Computed values

crystal & theory & common logarithm of the failure time t$_f$ in hours & energy of solution of a Cu atom [eV] & energy barrier for Cu migration [eV] & grain boundary energy (GBE) [J/m2] \\
\hline
4 nm of TiN with Σ5(210) boundaries lined with Al and S & PBE with saddles & 4.03 & 0.924 & 0.895 & -0.688 \\